Simulation summary

crystal & symmetry & system & measured & theory & result \\
\hline
rock-salt ZnO & Fm-3m & +1% uniaxial strain along [001] & unstrained ZnO (wurtzite, P63mc): refractive index 2.008 (one of two listed values) & HSE06+BSE & RI at 589 nm (incl. excitons) 2.243 \\
Sc$_{4}$Al$_{3}$N$_{7}$ & R3m & - & - & HSE06 & theoretical electronic band gap 1.37 eV \\
LaAlCO & P6$_{3}$mc & - & - & evGW0@r²SCAN & theoretical electronic band gap 2.13 eV \\
PbAg$_{2}$SiS$_{3}$Se & P1 & - & - & PBEsol & isotropic aggregate V$_{S}$ 1.541 km/s; Θ$_{D}$ (elastic) 183.8 K \\